Simulation summary

Formula  Space group  Case  Theory  Remark  Result
amorphous Ga-Zn oxide (Ga:Zn = 1:1)  -  Zn atom (neighbours O at 1.91, 1.94, 1.98 and 2.00 Å; nearest metal Zn at 2.92 Å; 4.99 Å from the defect) at an O vacancy (charge +1; the missing O was bonded to 2 Ga and 1 Zn; nearest metals Ga at 1.8 Å, Zn at 2.2 Å, Ga at 2.9 Å, Zn at 2.9 Å and Ga at 3.2 Å)  r2SCAN  not checked against measurements; a learned potential made the glass; the isotropic part lacks core polarization; this form is never the stable one in HSE06  isotropic value of the ⁶⁷Zn hyperfine A tensor 13.3 MHz; ⁶⁷Zn hyperfine principal value (smallest in magnitude) 11.9 MHz; principal ⁶⁷Zn hyperfine coupling constant of intermediate magnitude 12.4 MHz; largest-magnitude principal value of the ⁶⁷Zn hyperfine tensor 15.4 MHz
gas-phase reaction Al(OMe)3 + NH3 → Al(NH2)(OMe)2 + MeOH  -  -  PBE0-D3(BJ)  not checked against measurements  ΔrH(298 K) 39.9 kJ mol⁻¹; reaction entropy change at 298 K, 1 bar 27 J/(mol K)
CHCHCCHC* → CHCCHC* + CH* on Ni(111)  -  -  rev-vdW-DF2  this method missed its lab check; the barrier may be too low, as DFT didn't follow the whole path  activation barrier relative to the adsorbed reactant 1.20 eV
MoNCl2* dissociation to MoNCl* and Cl* on the Mo/N termination of β-Mo2N(001)  -  -  harmonic transition-state theory on RPBE//rev-vdW-DF2  -  log10(k1/s⁻¹), forward step, T = 200 °C 8.2; log10(k1/s⁻¹), forward step, T = 300 °C 9.0; log10(k1/s⁻¹), forward step, T = 400 °C 9.6; 300 °C reverse rate constant per site at unit coverages, log10(k/s⁻¹) 7.3
wurtzite GaN  P63mc  Li on Ga's site, charge +1, spin 3/2, about Cs symmetry, nucleus: Li with 4 N at 1.95 to 2.20 Å, part of the defect, 2.13 Å from the atom with the most spin  HSE06  a lower, rearranged state exists; the ground state is unsure  ⁷Li isotropic hyperfine coupling constant -2.53 MHz; ⁷Li dipolar hyperfine coupling T (A∥ = a_iso + 2T) -0.70 MHz; nuclear quadrupole coupling constant of lithium-7 0.21 MHz; η_EFG 0.08; spin-up minus spin-down electron count in the atom's Voronoi cell 0.112 electrons; PAW-sphere s spin population of the atom -0.001 electrons
InGaZnO4 in a low-density amorphous state at 5.24 g/cm³  -  In atom (neighbours O at 2.15, 2.23, 2.25, 2.30 and 2.47 Å; H at 1.75 Å; nearest metal Zn at 2.96 Å; 1.75 Å from the defect) at interstitial H (charge -1; as H on metal; nearest metals In at 1.7 Å, Ga at 2.7 Å, Zn at 3.0 Å, Zn at 3.3 Å and Ga at 3.5 Å)  HSE06 on r²SCAN geometries  such values missed their lab check, which had only other elements; a learned potential made the glass; usually not the lowest form at this charge; the sign means little, as η is near 1  ¹¹⁵In NMR quadrupolar coupling parameter C_Q -332 MHz; quadrupolar asymmetry 0.93
orthorhombic ZrVP  Pnma  relaxed using the r2SCAN functional, b the shortest axis and c the longest  r²SCAN + Boltzmann transport with a constant mean free path  this method missed its lab check; the mean Hall coefficient's sign depends on the scattering that is assumed; the bands' parts of the mean Hall coefficient nearly cancel, so unequal scattering could change even its sign  weak-field ordinary Hall coefficient at 295 K with the magnetic field along the a axis 2.85 ×10⁻¹⁰ m³/C; ordinary RH (B ∥ b, B → 0, 295 K) 2.50 ×10⁻¹⁰ m³/C; 295 K low-field ordinary Hall coefficient (B along c, electrons negative, holes positive) -5.08 ×10⁻¹⁰ m³/C; 295 K ordinary Hall coeff. (low field, avg. over directions, − for electrons, + for holes) 0.089 ×10⁻¹⁰ m³/C
the aqueous cleavage of the Si-Ge bond of SiHF2-GeH3 (a cluster model of SiGe) by F⁻  -  3 further explicit waters, etchant at 1 mol/L, associative path  ωB97M-V/SMD//B3LYP-D4  this method missed its lab check; ωB97M-V's barriers for Ge and SiGe are far above those from measured etch rates  in vacuo electronic energy contribution to the free energy of activation at 25 °C 68.8 kJ mol⁻¹; contribution of implicit solvation to the free energy of activation at 25 °C -30.1 kJ mol⁻¹; zero-point energy contribution to the Gibbs free energy of activation at 25 °C -1.0 kJ mol⁻¹; thermal enthalpy contribution to the Gibbs free energy of activation at 25 °C -4.5 kJ mol⁻¹; −TΔS‡ at 25 °C 10.1 kJ mol⁻¹
gaseous BCl2(SMe)⁻  -  doublet, anion of: dichloro(methanethiolato)borane  ωB97X-D3(BJ)  -  B–Cl distance (center to ligand) 1.856 Å; B–S interatomic distance 1.843 Å; ∠Cl–B–Cl 111 degrees; θ(Cl–B–S) 116 degrees
non-crystalline In–Ga–Zn oxide with [In]:[Ga]:[Zn] = 2:1:2  -  In atom (neighbours O at 2.06, 2.17, 2.22 and 2.34 Å; H at 1.93 and 1.94 Å; nearest metal In at 2.88 Å; 1.93 Å from the defect) at an O vacancy holding two H (charge 0; as two H on metals; the missing O was bonded to 2 In and 2 Zn; nearest metals In at 2.2 Å, In at 2.2 Å, Zn at 2.6 Å, Zn at 3.1 Å and In at 3.7 Å)  HSE06 on r²SCAN geometries  such values missed their lab check, which had only other elements; a learned potential made the glass; the sign means little, as η is near 1  ¹¹⁵In NMR quadrupolar coupling parameter C_Q -229 MHz; quadrupolar asymmetry 0.94
aqueous cleavage of the Si-O bond of Si(OH)3-OB(OH)3⁻ (a cluster model of borosilicate glass) by acid hydrolysis with H3O⁺  -  1 M etchant, 3 more waters treated explicitly, associative channel  ωB97M-V/SMD//B3LYP-D4  this method missed its lab check  electronic energy change on forming the reactant complex from the isolated reactants -96.8 kJ mol⁻¹; Eel(TS1, Si-O formation) − Eel(separated reactants) -36.4 kJ mol⁻¹; electronic energy ΔE of the addition intermediate referenced to the free reactants -49.9 kJ mol⁻¹; ΔE‡_elec (separated reactants → TS2, Si–O bond rupture, 2 × H transfer) -35.0 kJ mol⁻¹; ΔE_elec of the product complex vs. separated reactants -81.4 kJ mol⁻¹
gas-phase reaction Ru(cymene)(chd) → Ru(cyclo[C(CH3)CHCHC(CHCH3)CHCH])(chd) + CH3  -  chd: 1,3-cyclohexadiene, cymene: p-cymene  rev-vdW-DF2//PBE0-D3(BJ)  not checked against measurements  heat of reaction, ΔH, at 298 K 308.8 kJ mol⁻¹